DFT results

HSE06 on r2SCAN+rVV10 geometries predicts that an unsupported (010) nanosheet comprising 8 cationic layers of orthorhombic Pca21-HfO₂ (polar c direction, relaxed lateral lattice parameters, as-cut area basis, both faces bare) (remark: this method missed its lab check; the k-mesh can miss a band edge) has an IE from the bulk valence band edge (two-face mean) of 8.63 eV.

HSE06 on r2SCAN+rVV10 geometries gives a freestanding (010)-oriented monoclinic ZrO₂ (P21/c) thin film with a thickness of 6 cation layers (H₂O coverage of 4 per 27 Å² on each side) (remark: this method missed its lab check; some molecules are loosely bound and turn easily; sensitive to the arrangement of H; the k-mesh can miss a band edge) an IE from the bulk valence band edge (two-face mean) of 7.63 eV.

one-shot HSE06 on r2SCAN+rVV10 orbitals and geometries predicts that a freestanding (001)-oriented monoclinic Hf₀.₅Zr₀.₅O₂ (P21/c) thin film with a thickness of 6 cation layers (2 HF adsorbed on each side of the slab per 27 Å² cell, alternating Hf and Zr cation planes) (remark: not checked against measurements; sensitive to the arrangement of H; the k-mesh can miss a band edge) has an ionisation energy I measured to the upper of the slab's two vacuum levels of 8.80 eV, a depth of the valence band maximum below the lower of the two surface vacuum levels of 7.56 eV, an electron affinity E_ea of the termination with the higher vacuum energy of 3.18 eV, an electron affinity (E_vac − E_C), lower-E_vac surface of 1.94 eV and a calculated band gap E_g (counting any surface states) of 5.62 eV.

r2SCAN+rVV10 gives a freestanding (110)-oriented rutile TiO₂ (P42/mnm) film 4 cation layers thick (2×1 supercell, 2 × (NH substituted for O) per 38 Å² cell on each surface) (remark: not checked against measurements; sensitive to the arrangement of H; the k-mesh can miss a band edge) an average ionization potential of the two surfaces of 5.86 eV, an electron affinity χ (two-surface average) of 3.64 eV and a calculated band gap E_g (counting any surface states) of 2.22 eV.